- tetragonal ordered In0.2Al0.8P0.2Sb0.8 in I-4, no. 82: GW (G₀W₀@HSE06) computed min. direct gap 2.159 eV
- trigonal ordered Mg0.2Hg0.8S in P3m1, no. 156, ε_[1-100] = -1%, uniaxial: N12 (remark: doubtful: the gap is so narrow that the bands may be crossed or inverted) computed min. direct gap 0.096 eV